Simulation summary

Compound; Symmetry; System; Method; Result
Ir; No. 225; Mo solute atom at the (111) surface, Mo substituting for an edge Ir atom of the close-packed B-type step (triangular microfacet) on unreconstructed vicinal (332), terrace width 12.5 Å, one Mo per 8.1 Å of step; PBEsol; magnetic moment of Mo 0.0 μB
W; No. 229; Mo solute atom at the (110) surface, (5 4 -1) vicinal without reconstruction, Mo adatoms on 11.6 Å wide terraces separated by steps running along [1-11], Mo–Mo spacing 8.2 Å parallel to the steps; PBEsol; magnetic moment of Mo 0.0 μB
NbSi2; No. 180; migration of the Mo interstitial; r²SCAN; "magnetic moment of Mo (at the transition state) 0 μB; relaxation volume (at the transition state) 22.9 Å³; shortest Mo-Si distance (at the transition state) 2.30 Å; shortest Mo-Nb distance (at the transition state) 2.52 Å"
IrAl; Pm-3m; Mo on Al's site at the antiphase boundary on (110), with a shift of 1/2[1-11], after sliding sideways from the ideal structure; r²SCAN; magnetic moment of Mo (far from the fault) 1.49 μB